Calculated properties

Formula  Case  Method  Remark  Result
Si(111) with a full layer of H, one on each top Si atom  etch step (*Si)Si(OH)3 + H2O(g) → *SiH + Si(OH)4(g) (H2O breaking the last Si-Si back bond), 1.15 nm² cell  HSE06-D3(BJ)//r²SCAN+rVV10  r2SCAN+rVV10 missed its lab check on barriers; the reference surface relaxed to a lower form  activation energy from the adsorbed state 1.36 eV; saddle-point energy relative to the separated reactants 0.90 eV; barrier for the reverse step, starting from the adsorbed products 1.84 eV
amorphous In-Ga-O with In:Ga = 1:1  In atom (bonded to 5 O and 1 H; to 6 O without the defect; 2.21 Å from the defect) at an O vacancy holding two H (charge 0; as two H on metals; the missing O was bonded to 2 In and 1 Ga; nearest metals Ga at 1.9 Å, In at 2.1 Å, In at 2.2 Å, Ga at 3.6 Å and In at 3.7 Å)  LAK on r²SCAN geometries  such values missed their lab check, which had only other elements; a learned potential made the glass  C_Q(¹¹⁵In) 116 MHz
clean tungsten (110) surface  Si2Cl6 adsorbed on a full inhibitor layer of (dimethylamino)trimethylsilane (bound by SiMe3(NMe2) → SiC5H14N* + ½ H2; 2.0 per nm²), less one molecule per cell,, 1.48 nm² cell  transition-state theory on optB88-vdW//r²SCAN+rVV10  not checked against measurements; its electronic state is in doubt; with estimated vibrations  Arrhenius E_des for intact molecular desorption at 400 °C 0.91 eV; log10 k_des (k_des in s⁻¹) for desorption of the intact molecule at 250 °C 8.1; log10 k_des (k_des in s⁻¹) for desorption of the intact molecule at 400 °C 10.1; log10 k_des (k_des in s⁻¹) for desorption of the intact molecule at 550 °C 11.3
gas-phase dissociation HfCpMe → HfCp + CH3  -  B2GP-PLYP-D3(BJ)//ωB97X-D3(BJ)  not checked against measurements; spin-contaminated  bond dissociation energy (BDE) at 0 K 3.08 eV
amorphous InGaZnO4  H atom (neighbours Zn at 1.78 Å (which has 4 O), Ga at 1.80 Å (4 O), In at 2.08 Å (5 O); nearest O at 2.41 and 2.43 Å) at interstitial H (charge -1; as H on metal; nearest metals Zn at 1.8 Å, Ga at 1.8 Å, In at 2.1 Å, In at 2.7 Å and Zn at 3.1 Å)  HSE06 on r²SCAN geometries  such values missed their lab check, which had only other elements; a learned potential made the glass; usually not the lowest form at this charge  quadrupolar coupling C_Q(²H) 0.049 MHz; EFG asymmetry parameter η 0.72
ligand redistribution MoO2Cl2(g) + SiH2Cl2(g) → MoH(O)2Cl(g) + SiHCl3(g)  -  r²SCAN-D4//ωB97X-D3(BJ)  not checked against measurements  activation enthalpy ΔH‡ at 298 K for the singlet pathway from isolated reactants 96.7 kJ/mol
near-surface O diffusion into the Si-terminated TaSi2(10-12) slab  1.0 O atoms/nm², from its most stable site up to 2.15 Å deep to that 2.15 to 4.3 Å deep  BEEF-vdW on rescaled rev-vdW-DF2 geometries  not checked against measurements  E_a (overall, without ZPE) 0.80 eV
Ne + Y system (two neutral atoms in free space)  lowest electronic state found, relative to the separate atoms  scalar-relativistic CCSD(T)  not checked against measurements  interaction energy ΔE_int at 0.3 Å 3079.9 eV; interaction energy ΔE_int at 0.35 Å 2098.2 eV; interaction energy ΔE_int at 0.4 Å 1486.2 eV; interaction energy ΔE_int at 0.45 Å 1089.8 eV; interaction energy ΔE_int at 0.5 Å 819.4 eV; interaction energy ΔE_int at 0.6 Å 472.8 eV
c-boron monoarsenide  phosphorus incorporated on the arsenic sublattice (P(As)), neutral, 1e20 defects/cm³  PBEsol (partly with r²SCAN force constants) + T-matrix and Boltzmann transport  the same calculation in r2SCAN missed its lab check  average phonon-defect relaxation rate 1/τ at 1.5 THz, force-constant change only 0.0022 ns⁻¹; average phonon-defect relaxation rate 1/τ at 2 THz, force-constant change only 0.0085 ns⁻¹; average phonon-defect relaxation rate 1/τ at 3 THz, force-constant change only 0.079 ns⁻¹; average phonon-defect relaxation rate 1/τ at 4 THz, force-constant change only 0.76 ns⁻¹; average phonon-defect relaxation rate 1/τ at 6 THz, force-constant change only 3.2 ns⁻¹; average phonon-defect relaxation rate 1/τ at 8 THz, force-constant change only 1.6 ns⁻¹
H-transfer step from adsorbed BHOH to the Mo(111) surface, BHOH* → BOH* + H*  -  harmonic transition-state theory on r²SCAN+rVV10//rev-vdW-DF2  the same calculation in rev-vdW-DF2 missed its lab check on barriers  200 °C forward rate constant, log10(k/s⁻¹) 11.2; 300 °C forward rate constant, log10(k/s⁻¹) 11.5; 400 °C forward rate constant, log10(k/s⁻¹) 11.8; log10 of the site-normalized backward rate constant in s⁻¹ at unit coverages, 300 °C 10.1
amorphous HfO2 with 6.7 OH per nm²  reaction O-H* + Ru(tmm)(CO)3 → O-Ru(CO)3(tmm·H)* (Ru(tmm)(CO)3 = tricarbonyl(trimethylenemethane)ruthenium) at a full inhibitor layer of butylphosphonic acid (bound by BuPO3H2 + OH* → PC4H10O3* + H2O; 3.3 per nm²), 1.19 nm² cell, gas at 10 Pa  transition-state theory on optB88-vdW//r²SCAN+rVV10  not checked against measurements; a higher saddle may lie on the way; from a constrained structure, not a true saddle; one patch of a glass that a learned potential made; the product can fall back, so it assumes a further step that takes 1 s; with estimated vibrations  log10 of the net rate per site in s⁻¹ at 150 °C, for this reaction in the absence of competing ones -24.4; log10 of the net rate per site in s⁻¹ at 250 °C, for this reaction in the absence of competing ones -20.2; log10 of the net rate per site in s⁻¹ at 350 °C, for this reaction in the absence of competing ones -18.5
gaseous Si(iPr)F2⁺  singlet, cation of: difluoro(isopropyl)silicon  ωB97X-D3(BJ)  -  stockholder (Hirshfeld) charge on Si 0.90 e; Hirshfeld (stockholder) charge of the propan-2-yl group 0.30 e; charge on each fluorine atom by Hirshfeld partitioning -0.10 e